cubic Sc3AlN4 (#215) was studied in DFT-HSE06, where its θ_D from the mean sound velocity equals 573.8 K.

Within DFT-PBEsol, monoclinic Sc2Cu2Zn3 (#12) is found to have a θ_D from the mean sound velocity of 353.7 K.

orthorhombic In3GaAlSb5 (#44) was studied in MACE-MPA-0+D3(BJ) (machine-learned potential), where its θ_D from the mean sound velocity equals 201.0 K.

monoclinic Li3Ag2O4 (#12) was studied in MACE-MPA-0 (machine-learned potential), where its θ_D from the mean sound velocity equals 392.6 K.